First-principles data

DFT (r2SCAN) run on hexagonal Y2Pt3Cu [P63/mmc], (10-10) facet, 9.4 Å thick layer finished: mean distance to the nearest neighbour = 2.716 Å, distance between the film's outermost nuclei = 8.017 Å, shortest distance between two atoms = 2.576 Å
BEEF-vdW run on Pt5SnSb [P4/mmm], neutral Pt vacancy (12-fold site), 28-atom cell, from the pure elements (remark: doubtful: it includes the strain energy of another functional's geometry) finished: formation energy = -0.14 eV
PET-MAD-S 1.6 (machine-learned potential) run on monoclinic MgCdAgInS4 [Cm] finished: formation energy = -0.90 eV per atom
DFT-PBEsol run on monoclinic Zr2Fe2Cu [C2/c] finished: volume = 15.0 Å³ per atom
PET-OMAD-S+D3(BJ) (machine-learned potential) run on rhombohedral BeCd4SSe4 [R3m], (11-20) facet, 6.2 Å thick layer finished: surface energy = 0.56 J/m²
hybrid DFT (HSE06) run on orthorhombic ZnInNO [Pmc21], (010) facet, 17.4 Å thick layer finished: surface energy = 1.68 J/m²
DFT-PBEsol run on CoPt2Cu4 [Immm] finished: volume = 12.4 Å³ per atom
DFT-PBEsol run on tetragonal WIr5Al4 [P4/mmm], (101) facet, 11.4 Å thick layer finished: surface energy = 3.00 J/m²
hybrid DFT (HSE06) run on orthorhombic BaIrPdIn2 [Cmme] finished: density of states within about 0.4 eV of the Fermi level = 0.459 states/eV per atom
DFT (r2SCAN) run on V5MnFe4 [P4/mmm], (101) surface, 11.1 Å film (remark: doubtful: this method may have relaxed the cell to another structure than the given one) finished: magnetic moment = 0.58 μB per atom
hybrid DFT (HSE06) run on tetragonal LaRuIrP2 [P4/nmm], neutral La self-interstitial (La_i), supercell size: 30 atoms, reference: pure elements (remark: doubtful: it includes the strain energy of another functional's geometry) finished: formation energy = 6.27 eV
r²SCAN0 run on orthorhombic iron disilicide [Cmce] finished: calculated widest gap near the Fermi level = 2.572 eV, calculated gap between filled and empty levels = 2.572 eV; vs experiment: band gap 0.88 eV (thermal gap, extrapolated to 0 K, intrinsic resistivity)
r²SCAN+rVV10 run on trigonal Mg3HfCo8 [P3m1] finished: density of states within about 0.4 eV of the Fermi level = 0.822 states/eV per atom, spin polarisation near the Fermi level = -54.76 %, largest spin moment on one atom = 1.863 μB
MS-PBEl run on orthorhombic YB2C [Pbam], (010) facet, 13.6 Å thick layer (remark: doubtful: it includes the strain energy of another functional's geometry) finished: surface energy = 2.58 J/m²
DFT (r2SCAN) run on monoclinic manganese tetrachloride [C2/c], neutral Cl self-interstitial (Cl_i), 30-atom supercell finished: calculated widest gap near the Fermi level = 0.511 eV, calculated gap between filled and empty levels = 0.511 eV
hybrid DFT (HSE06) run on rhombohedral Pd3SbO8 [R-3m] finished: density of states within about 0.4 eV of the Fermi level = 0.272 states/eV per atom